r2SCAN+rVV10 gives the band of the skeletal bend at O bonded to C and Ru (mixed with the skeletal bend at Ru bonded to four O; one mode per cell) at the reacting site after the step O-Ru(C5H5)* + HCOOH → O-Ru(O2CH)* + CpH (earlier: RuCp2 binds at O-H and loses Cp as CpH) on α-cristobalite SiO$_2$(101) slab bearing 4.9 single silanols (≡Si-OH) per square nanometer of surface (1.6 nm² cell) (remark: the product may have lower forms) a weight of the assigned motion in the band of 59 %.